Simulation summary

At the r2SCAN+DMFT at 600 K level, LaCoN2 (I-42d) (double counting: following, bands: r2scan, kelvin: 600) shows a relative change in resistivity for a tenfold reduction in the assumed scattering rate of 73 %.
According to r2SCAN+DMFT at 600 K with a fixed double counting, MnPdCu6 (Fm-3m) (double counting: fixed, bands: r2scan, kelvin: 600) has a relative change in resistivity for a tenfold reduction in the assumed scattering rate of 26 % and a κel (DMFT, PM phase, T = 600 K) of 27.8 W/m-K.
At the r2SCAN+DMFT at 600 K level, Ni14O15 (No. 87) (double counting: following, bands: r2scan, kelvin: 600) shows a relative change in resistivity for a tenfold reduction in the assumed scattering rate of 5 %, a S²σ (paramagnetic, DMFT, T = 600 K) of 9.4 μW/(cm K²) and a κel (DMFT, PM phase, T = 600 K) of 2.2 W/m-K.
According to r2SCAN+DMFT at 600 K, hollandite V4KO8 (double counting: following, bands: r2scan, kelvin: 600) has a relative change in resistivity for a tenfold reduction in the assumed scattering rate of 12 % and a κel (DMFT, PM phase, T = 600 K) of 1.4 W/m-K.
According to r2SCAN+DMFT at 600 K with a fixed double counting, Pt2Co5 (No. 12) has a relative change in resistivity for a tenfold reduction in the assumed scattering rate of 36 % and a κel (DMFT, PM phase, T = 600 K) of 46.0 W/m-K.
According to r2SCAN+DMFT at 600 K, Mg2OsTcO6 (R3) (double counting: following, bands: r2scan, kelvin: 600) has a relative change in resistivity for a tenfold reduction in the assumed scattering rate of 29 %, a S²σ (paramagnetic, DMFT, T = 600 K) of 1.2 μW/(cm K²) and a κel (DMFT, PM phase, T = 600 K) of 5.0 W/m-K.
According to r2SCAN+DMFT at 600 K with J = 1.15 eV and a fixed double counting, Fe5Ge6Te6 (No. 164) (j: 1.15, double counting: fixed, bands: r2scan, kelvin: 600) has a relative change in resistivity for a tenfold reduction in the assumed scattering rate of 37 %, a S²σ (paramagnetic, DMFT, T = 600 K) of 0.8 μW/(cm K²) and a κel (DMFT, PM phase, T = 600 K) of 4.0 W/m-K.
At the r2SCAN+DMFT at 600 K level, VO2 (No. 87) (double counting: following, bands: r2scan, kelvin: 600) shows a relative change in resistivity for a tenfold reduction in the assumed scattering rate of 21 % and a κel (DMFT, PM phase, T = 600 K) of 1.9 W/m-K.
According to r2SCAN+DMFT at 600 K with a fixed double counting, Zn3Co (No. 187) (double counting: fixed, bands: r2scan, kelvin: 600) has a relative change in resistivity for a tenfold reduction in the assumed scattering rate of 80 %.
According to r2SCAN+DMFT at 600 K with a fixed double counting, Fe14MnTi6Si7 (No. 148) has a relative change in resistivity for a tenfold reduction in the assumed scattering rate of 26 %, a S²σ (paramagnetic, DMFT, T = 600 K) of 1.3 μW/(cm K²) and a κel (DMFT, PM phase, T = 600 K) of 0.8 W/m-K.
According to r2SCAN+DMFT at 600 K with a fixed double counting, Fe7Mn6 (No. 166) has a relative change in resistivity for a tenfold reduction in the assumed scattering rate of 4 %, a S²σ (paramagnetic, DMFT, T = 600 K) of 0.4 μW/(cm K²) and a κel (DMFT, PM phase, T = 600 K) of 12.6 W/m-K.
At the r2SCAN+DMFT at 600 K with a fixed double counting level, Mn4Dy3NaB16 (No. 6) (double counting: fixed, bands: r2scan, kelvin: 600) shows a relative change in resistivity for a tenfold reduction in the assumed scattering rate of 20 % and a κel (DMFT, PM phase, T = 600 K) of 4.2 W/m-K.
At the r2SCAN+DMFT at 600 K with a fixed double counting level, PtCo5 (No. 65) (double counting: fixed, bands: r2scan, kelvin: 600) shows a relative change in resistivity for a tenfold reduction in the assumed scattering rate of 44 % and a κel (DMFT, PM phase, T = 600 K) of 53.3 W/m-K.
According to r2SCAN+DMFT at 600 K with J = 1.2 eV and a fixed double counting, CoFe3As4 (No. 6) (j: 1.2, double counting: fixed, bands: r2scan, kelvin: 600) has a relative change in resistivity for a tenfold reduction in the assumed scattering rate of 25 % and a κel (DMFT, PM phase, T = 600 K) of 7.4 W/m-K.
At the r2SCAN+DMFT at 600 K with a fixed double counting level, Fe2VGe (Fm-3m) (double counting: fixed, bands: r2scan, kelvin: 600) shows a relative change in resistivity for a tenfold reduction in the assumed scattering rate of 44 % and a κel (DMFT, PM phase, T = 600 K) of 5.6 W/m-K.
At the r2SCAN+DMFT at 600 K with a fixed double counting level, rhombohedral Al8Mn5 (double counting: fixed, bands: r2scan, kelvin: 600) shows a relative change in resistivity for a tenfold reduction in the assumed scattering rate of 2 %, a S²σ (paramagnetic, DMFT, T = 600 K) of 0.3 μW/(cm K²) and a κel (DMFT, PM phase, T = 600 K) of 5.4 W/m-K.
At the PBEsol+DMFT at 600 K level, Ti3MnMg2O8 (No. 166) (double counting: following, bands: pbesol, kelvin: 600) shows a relative change in resistivity for a tenfold reduction in the assumed scattering rate of 46 %.
According to r2SCAN+DMFT at 600 K with a fixed double counting, CrCoGa2 (P21/c) (double counting: fixed, bands: r2scan, kelvin: 600) has a relative change in resistivity for a tenfold reduction in the assumed scattering rate of 4 %, a S²σ (paramagnetic, DMFT, T = 600 K) of 0.1 μW/(cm K²) and a κel (DMFT, PM phase, T = 600 K) of 8.6 W/m-K.
At the r2SCAN+DMFT at 600 K with a fixed double counting level, InCo4Sc (No. 216) (double counting: fixed, bands: r2scan, kelvin: 600) shows a relative change in resistivity for a tenfold reduction in the assumed scattering rate of 45 % and a κel (DMFT, PM phase, T = 600 K) of 20.6 W/m-K.
According to r2SCAN+DMFT at 600 K, Ba2Ru3O9 (I23) (double counting: following, bands: r2scan, kelvin: 600) has a relative change in resistivity for a tenfold reduction in the assumed scattering rate of 13 % and a κel (DMFT, PM phase, T = 600 K) of 3.2 W/m-K.
According to r2SCAN+DMFT at 900 K with a fixed double counting, FeMn8Ge7N16 (No. 81) (double counting: fixed, bands: r2scan, kelvin: 900) has a relative change in resistivity for a tenfold reduction in the assumed scattering rate of 1 %, a S²σ (paramagnetic, DMFT, T = 900 K) of 0.0 μW/(cm K²) and a κel (DMFT, PM phase, T = 900 K) of 1.3 W/m-K.
According to r2SCAN+DMFT at 600 K with a fixed double counting, CoVZr2 (No. 62) (double counting: fixed, bands: r2scan, kelvin: 600) has a relative change in resistivity for a tenfold reduction in the assumed scattering rate of 60 %.
At the r2SCAN+DMFT at 600 K with a fixed double counting level, Na4Ca4Mn8Sn3Sb5 (P4mm) shows a relative change in resistivity for a tenfold reduction in the assumed scattering rate of 6 %, a S²σ (paramagnetic, DMFT, T = 600 K) of 0.7 μW/(cm K²) and a κel (DMFT, PM phase, T = 600 K) of 1.4 W/m-K.
At the r2SCAN+DMFT at 600 K with no U on the anions and a fixed double counting level, 9R-BaRuO3 (R-3m) (double counting: fixed, bands: r2scan, kelvin: 600) shows a relative change in resistivity for a tenfold reduction in the assumed scattering rate of 76 %.